Simulation summary

- trigonal lead molybdenum fluoride (PbMoF6) in P312, no. 149, +3% [0001] uniaxial strain, lateral dimensions fixed: PBEsol largest on-site spin moment 1.644 μB, strain energy 2.005 meV/atom, longitudinal stress in uniaxial tension (+) or compression (−) 1.813 GPa
- Ba3CaTe2Se2 in Pm: PET-MAD-S 1.6 (machine-learned potential) energy per atom referenced to the Cmmm atomic arrangement -37.25 meV/atom
- tetragonal Fe-Co-Zn compound FeCo9Zn2 in P4/mmm, no. 123: r²SCAN density of states N(E) averaged over approximately EF ± 0.4 eV 0.780 states/eV per atom, spin polarization P close to the Fermi level -71.37 %, largest on-site spin moment 2.810 μB
- tetragonal magnesium indium oxide (Mg2InO4) in I4/mmm, no. 139: r2SCAN+D3(BJ) (remark: doubtful: it includes the strain energy of another functional's geometry) ΔHf -1.64 eV per atom